Simulation summary

- tetragonal Ag2ZnSnS4 (silver zinc tin sulfide) [I-42m], Ru-for-Sn substitution, 1 in 4: DFT-r2SCAN a-axis lattice constant 5.450 angstrom, length of lattice vector c 12.09 angstrom, ⟨d_NN⟩ (dopant site, 4-fold coordination) 2.243 angstrom, relative change in volume per atom -2.108 %
- orthorhombic GdRhSi (110) [Pnma], 3.7 Å film: DFT-HSE06 average DOS within approximately ±0.2 eV of the Fermi level 0.385 states/eV per atom, spin polarization near the Fermi level 5.90 %, largest local spin magnetic moment μ_spin 7.270 μB
- trigonal LN: DD-PBE0 calculated energy gap 5.1 eV [experiment: band gap 4.2 eV (trigonal, single crystal)]
- cubic TaW2Mo [Fm-3m]: EAM (force field) modulus of rigidity (Hill average) 123.3 GPa, Hill-averaged Young's modulus 320.3 GPa, C11 419.9 GPa, C12 187.1 GPa, C44 128.2 GPa, Poisson's ratio (Voigt–Reuss–Hill average) 0.298
- β-strontium orthosilicate [P21/c]: optB86b-vdW (remark: doubtful: it includes the strain energy of another functional's geometry) ΔH_f -3.3 eV/atom [experiment: formation enthalpy -2329 kJ/mol (monoclinic)]
- YPtPdIn, (110) slab, about 12 Å thick: DFT-PBEsol work function 3.7 eV
- monoclinic Ge3S2I2 [C2/m], nanosheet, 1 layer: DFT (LDA) (remark: doubtful: it includes the strain energy of another functional's geometry) ΔH_f -0.4 eV/atom
- L12 TiPd3 [Pm-3m]: DFT-HSE06 average DOS within approximately ±0.4 eV of the Fermi level 0.510 states/eV per atom
- hexagonal Mg3Y3AgZn2 (10-10) [P-62m], 6.5 Å film: DFT (LDA) (remark: doubtful: it includes the strain energy of another functional's geometry) surface energy γ 1.5 J m-2
- tetragonal La2AgGa2 [P4/mbm]: DFT-r2SCAN calculated energy gap 0.0 eV
- tetragonal BaSr2Zn [P4mm], neutral Ba on the Sr site (12-fold site), 32-atom cell: optB88-vdW average DOS within approximately ±0.4 eV of the Fermi level 1.041 states/eV per atom
- orthorhombic CuGeO3 [Pmma], S substituting for O (3-fold site), 1 in 18: r²SCAN+rVV10 (remark: not the ground state) total spin moment per cell 6 μB, largest local spin magnetic moment μ_spin 0.719 μB
- NiAs-type PtSn, Lu-for-Pt substitution, 1 in 16: DFT-PBEsol (remark: doubtful) ΔE_sub 1.2 eV
- tetragonal Hf4Zr8Ag3Au [I4/mmm]: DFT-r2SCAN average DOS within approximately ±0.4 eV of the Fermi level 0.822 states/eV per atom, ΔE_mix vs. P4/mmm HfZr2Ag and P4/mmm HfZr2Au -1.273 meV/atom
- monoclinic Ge2SnF8 [C2/m], S-for-F substitution (site 3 of 3), 1 in 24: optB86b-vdW total spin moment per cell 1 μB, largest local spin magnetic moment μ_spin 0.292 μB
- rhombohedral Sc2InSe [R-3m]: HISS average DOS within approximately ±0.2 eV of the Fermi level 0.421 states/eV per atom, ⟨v_F⟩ 5.265 10⁵ m/s
- Hf2TiSnS4Se4 [C2/m]: PET-MAD-S 1.6 (machine-learned potential) (remark: doubtful: it includes the strain energy of another functional's geometry) ΔE_mix vs. P2/m HfTiS2Se2 and P2/m HfSnS2Se2 7.250 meV/atom
- tetragonal MnSn4Te5 [I4]: MACE-MPA-0 (machine-learned potential) ΔH_f -0.3 eV/atom
- tetragonal Ni3Au4 [I4/mmm], neutral vacant Ni site (13-fold site), 35-atom cell: DFT-PBEsol average DOS within approximately ±0.4 eV of the Fermi level 1.179 states/eV per atom, spin polarization near the Fermi level -27.08 %, total spin moment per cell 4.475 μB, largest local spin magnetic moment μ_spin 0.556 μB
- 2H-YCuO2 [P63/mmc], Co substituting for Cu, 1 in 8: DFT-r2SCAN calculated maximum gap around the Fermi energy 1.377 eV, calculated ε(lowest unoccupied) − ε(highest occupied) 1.377 eV [experiment: undoped YCuO2 (phase not stated): optical gap 3.5 eV]
- trigonal Mg6La2Si3 [P31m], neutral vacant La site, 66-atom cell: HSE12 average DOS within approximately ±0.4 eV of the Fermi level 0.203 states/eV per atom
- hexagonal MgHfPd2 [P63/mmc], neutral Pd on the Mg site, 32-atom cell: OFR2 average DOS within approximately ±0.4 eV of the Fermi level 0.538 states/eV per atom
- ZrMnGe [I4/mmm]: DFT-r2SCAN ΔH_f -0.7 eV/atom
- monoclinic AgCuAl (001) [P21/m], 8.2 Å film: WC work function 3.9 eV
- tetragonal ordered Ga0.2Al0.8Sb [I-4], neutral Ga on the Al site, 30-atom cell: DFT-PBEsol average nearest-neighbor outward relaxation at the defect site -0.015 angstrom, maximum change in position of a host atom 0.015 angstrom
- θ-tantalum mononitride [P-6m2], Ba-for-Ta substitution, 1 in 18: BEEF-vdW (remark: doubtful: it includes the strain energy of another functional's geometry) ΔE_sub 7.6 eV
- L12 TaRh3, Mg-for-Ta substitution, 1 in 8: DFT-r2SCAN a-axis lattice constant 3.862 angstrom, ⟨d_NN⟩ (dopant site, 12-fold coordination) 2.756 angstrom, relative change in volume per atom -0.104 %
- K4W2OCl10 [Fmmm], Br substituting for Cl (3-fold site), 1 in 20: optB88-vdW average DOS within approximately ±0.4 eV of the Fermi level 0.618 states/eV per atom
- Ba6Au2Al [Fmmm], (100) surface, 11.4 Å film: DFT-PBEsol average DOS within approximately ±0.2 eV of the Fermi level 0.978 states/eV per atom
- monoclinic Sr3Ca3HfO8 [C2/m]: DFT-PBEsol average electronic part of the relative permittivity 3.671, polarization-averaged long-wavelength refractive index 1.916
- Al5NP3As [Imm2], (100) surface, 3.8 Å film: DFT-PBEsol surface energy γ 0.8 J m-2
- tetragonal TiCu2Sb [P4/mmm], neutral vacant Ti site, 32-atom cell: DFT (LDA) average DOS within approximately ±0.4 eV of the Fermi level 0.536 states/eV per atom